{"formula": "amorphous HfO2 with 6.7 OH per 100 Å² of surface", "case": "reaction HfCl4 → HfCl3* + Cl* at a full inhibitor layer of benzoic acid (bound by PhCOOH + OH* → C7H5O2* + H2O; 5.0 per nm²), less one molecule per cell,, A = 1.19 nm² per cell", "xc": "r2SCAN+rVV10", "remark": "not checked against measurements; one patch of a glass that a learned potential made", "ΔE, separated reactants → adsorbed products [eV]": -0.77}
{"formula": "bare W(110)", "case": "bis(ethylbenzene)molybdenum adsorbed on a full inhibitor layer of aniline (bound by aniline → C6H6N* + ½ H2; 2.7 per nm²), 1.48 nm² cell, gas at 10 Pa", "xc": "transition-state theory on r2SCAN+rVV10", "remark": "not checked against measurements; a structure isn't fully relaxed; with estimated vibrations", "log10 of the equilibrium fractional coverage by the intact molecule at 250 °C, ignoring reactions": -5.9}
{"formula": "bare TiN(100) surface", "case": "reaction RuCpEt(CO)2 → Ru(C5H5)Et(CO)* + CO* (RuCpEt(CO)2 = dicarbonyl(cyclopentadienyl)(ethyl)ruthenium) at a full inhibitor layer of bis(dimethylamino)dimethylsilane (bound by SiMe2(NMe2)2 → SiC4H12N* + C2H6N*; 1.1 per nm²), A = 1.78 nm² per cell", "xc": "r2SCAN+rVV10", "remark": "not checked against measurements; from a constrained structure, not a true saddle", "apparent activation energy relative to the separated reactants [eV]": 0.38, "ETS(inhibited) − ETS(uninhibited), each at its best site [eV]": 1.00}
{"formula": "methyl-terminated amorphous SiO2 with residual OH (2.8 Si-CH3 and 1.4 OH per nm²), a model of SiOCH", "case": "reaction O-H* + NiCp2 → O-Ni(C5H5)* + CpH (NiCp2 = bis(cyclopentadienyl)nickel), cell footprint 1.45 nm², gas pressure set to 10 Pa", "xc": "transition-state theory on rev-vdW-DF2//r2SCAN+rVV10", "remark": "this method missed its lab check on sticking probabilities; its electronic state is in doubt; one patch of a glass that a learned potential made; the slab may have a lower form", "log10 of the net turnover frequency in s⁻¹ at 150 °C, neglecting competing reactions": -4.0, "log10 of the net turnover frequency in s⁻¹ at 250 °C, neglecting competing reactions": -3.3, "log10 of the net turnover frequency in s⁻¹ at 350 °C, neglecting competing reactions": -2.9, "log10 of the net turnover frequency in s⁻¹ at 450 °C, neglecting competing reactions": -2.5}
{"formula": "bare ruthenium(0001)", "case": "reaction Ru(EtCp)2 → C14H17Ru* + H* (by C-H scission; Ru(EtCp)2 = bis(ethylcyclopentadienyl)ruthenium) at a full inhibitor layer of acetone (bound by acetone → C3H5O* + ½ H2; 4.4 per nm²), A = 1.57 nm² per cell", "xc": "r2SCAN+rVV10", "remark": "a spectator ligand has slipped on or left its metal; an unconfirmed saddle; the inhibitors move aside, over an unknown barrier", "C–H distance between the reacting atoms in the transition state [Å]": 1.45, "H–Ru distance between the reacting atoms in the transition state [Å]": 1.73, "C–Ru distance between the reacting atoms in the transition state [Å]": 2.16}
{"formula": "bare molybdenum(110)", "case": "reaction [C4H9S]* + Si(OH)(OtBu)3 → OH* + [C4H9S]Si(OtBu)3 (Si(OH)(OtBu)3 = tris(tert-butoxy)(hydroxy)silane) at a full inhibitor layer of butanethiol (bound by BuSH → C4H9S* + ½ H2; 5.9 per nm²), less one molecule per cell,, cell footprint 1.54 nm², gas pressure set to 10 Pa", "xc": "transition-state theory on optB88-vdW//r2SCAN+rVV10", "remark": "not checked against measurements; a surface atom is drawn up, over an unknown barrier; from a constrained structure, not a true saddle; with estimated vibrations", "base-10 logarithm of the unimolecular rate constant from the adsorbed state in s⁻¹ at 250 °C": -59.3}
{"formula": "amorphous WO3 with 4.1 OH per nm² (a model of tungsten's native oxide)", "case": "reaction O-H* + MoCl5 → O-MoCl4* + HCl at a full inhibitor layer of acetic acid (bound by AcOH + OH* → C2H3O2* + H2O; 3.4 per nm²), 1.46 nm² cell", "xc": "r2SCAN+rVV10", "remark": "an unconfirmed saddle; may be too low, as electrons probably enter the slab's coarsely sampled conduction band; one patch of a glass that a learned potential made", "H–Cl distance between the reacting atoms in the transition state [Å]": 1.49, "Mo–O distance between the reacting atoms in the transition state [Å]": 1.85, "O–H distance between the reacting atoms in the transition state [Å]": 1.31, "Mo–Cl distance between the reacting atoms in the transition state [Å]": 2.71}
{"formula": "bare Cu(111)", "case": "reaction Hf(OiPr)4 → C12H27HfO4* + H* (by C-H scission; Hf(OiPr)4 = tetraisopropoxohafnium) at a full inhibitor layer of butanethiol (bound by BuSH → C4H9S* + ½ H2; 6.1 per nm²), less one molecule per cell,, 1.48 nm² cell, gas at 10 Pa", "xc": "transition-state theory on optB88-vdW//r2SCAN+rVV10", "remark": "not checked against measurements; an unconfirmed saddle; with estimated vibrations", "base-10 logarithm of the unimolecular rate constant from the adsorbed state in s⁻¹ at 250 °C": -3.3, "log10 of the reactive uptake coefficient at 250 °C": -12.1}
{"formula": "amorphous Si3N4 with 4.3 NH2 and 4.3 NH per nm², carrying the product of RuCpEt(CO)2 → RuC9H10O2* (with new covalent bonds)", "case": "H2 adsorbed, A = 1.16 nm² per cell", "xc": "rev-vdW-DF2//r2SCAN+rVV10", "remark": "not checked against measurements; one patch of a glass that a learned potential made; the reference surface relaxed to a lower form; the slab has a lower form", "molecular adsorption energy (negative if bound) [eV]": -0.08}
{"formula": "Si0.5Ge0.5(100)(2×1) at 1 ML Cl coverage (one Cl on each dimer atom)", "case": "SiH3Cl adsorbed, A = 1.22 nm² per cell", "xc": "r2SCAN+rVV10", "remark": "one random arrangement of the alloy", "shift in the slab cell's dipole moment caused by adsorption (positive end towards vacuum counted as positive) [e Å]": -0.02, "adsorption-energy ZPE correction [eV]": 0.02, "harmonic adsorption entropy at 250 °C and 1 bar [J/(mol K)]": -124}
{"formula": "La2O3(0001) (hexagonal, hydroxylated, 10.0 OH/nm²)", "case": "reaction [C6H6N]* + HfCl4 → Cl* + [C6H6N]HfCl3 at a full inhibitor layer of aniline (bound by aniline + OH* → C6H6N* + H2O; 3.3 per nm²), less one molecule per cell,, cell footprint 1.20 nm², gas pressure set to 10 Pa", "xc": "transition-state theory on rev-vdW-DF2//r2SCAN+rVV10", "remark": "not checked against measurements; from a constrained structure, not a true saddle; in the adsorbed product the ligand only bridges to the surface; the constraint may raise the top; the products lie above the transition state; the slab has a lower form; the surface has many forms, and lower ones may exist; with estimated vibrations", "log10 of the net turnover frequency in s⁻¹ at 150 °C, neglecting competing reactions": 4.2, "log10 of the net turnover frequency in s⁻¹ at 250 °C, neglecting competing reactions": 4.1, "log10 of the net turnover frequency in s⁻¹ at 350 °C, neglecting competing reactions": 4.0}